a free-standing (101) film of 5 cation layers cut from tetragonal (P42/nmc) Hf0.5Zr0.5O2 (indexed on a 3.6 × 3.6 × 5.2 Å cell, Hf and Zr in alternate planes, with 6 H2O taken up on each face per 45 Å² cell) was studied in r²SCAN+rVV10 (remark: not checked against measurements), where its tensile surface stress along the 7.16 Å in-plane lattice vector (compression negative) equals -0.89 N/m, its transverse surface stress (90° to the 7.16 Å cell axis, tensile > 0) equals 1.26 N/m and its magnitude of the surface shear stress along the 7.16 Å cell edge equals 0.21 N/m.